Computed values

SrRh2H7 (I4/mmm); DFT-r2SCAN; calculated density: 4.92 g/cm3; energy above the lowest-energy combination of other phases: 191 meV atom⁻¹; atomization energy per atom: 3.09 eV/atom; total density of states (TDOS) at EF: 0.14 per eV per atom
hexagonal Mn₃SiW₂ (P6₃/mmc); DFT-r2SCAN; energy of the FM state above the lowest magnetic order (collinear or noncollinear): 23 meV per magnetic atom
orthorhombic CrO₄U (Pbcn); r2SCAN+U; net spin moment: 0.67 μ_B/atom
tetragonal CMn₃Nb₃ (I4₁md); DFT-r2SCAN; maximum local magnetic moment: 3.36 μB; magnetization: 0.26 T; abs(P(EF)): 11 %; energy of the lowest non-ferromagnetic order relative to the ferromagnetic state: -135 meV per magnetic atom
triclinic Cu₄Mo₅O₁₇ (P1̄); r2SCAN+U; theoretical band gap: 1.29 eV
211 MAX phase AlCTa₂; DFT-r2SCAN; B0: 208 GPa [lab value: bulk modulus = 251 GPa (MAX phase)]
orthorhombic MnO₅V₂ (Cmcm); DFT-HSE06; theoretical band gap: 3.59 eV
cubic PtTi₆Zn (Pm3̄); DFT-r2SCAN; average volume per atom: 16.0 Å3/atom
Sb4SiS8 (F-43m); r2SCAN+rVV10; net spin moment: 0.00 μ_B/atom
ErAsTe (Pnma); vdW-DF-cx (remark: 4f moments left out); net spin moment: 0.00 μ_B/atom
tetragonal Ni₅Pt₂ (P4/mmm); DFT-r2SCAN; calculated density: 13.40 g/cm3; energy above the lowest-energy combination of other phases: 10 meV atom⁻¹; atomization energy per atom: 5.03 eV/atom; total density of states (TDOS) at EF: 1.25 per eV per atom
rock-salt TeY (Fm3̄m); DFT-r2SCAN; E_form: -1.52 eV/atom
double perovskite Ca₂NiO₆W; r2SCAN+U; E_form: -2.63 eV/atom
orthorhombic NiO₃Te (Pnma); G0W0@HSE06; minimum spin-conserving direct band gap (HSE06+G0W0): 4.84 eV; exchange splitting of the conduction band minimum from G0W0 on top of HSE06: 0.00 eV; G0W0 quasiparticle band gap with an HSE06 starting point: 4.84 eV; valence band edge spin splitting (HSE06+G0W0): 0.00 eV
β-Al₂O₅Ti (Cmcm); DFT-r2SCAN; shear modulus of elasticity: 105 GPa; elastic modulus: 268 GPa [lab value: Young's modulus = 13 GPa]
monoclinic CsO₂Sb (C2/c); DFT-r2SCAN; average volume per atom: 24.1 Å3/atom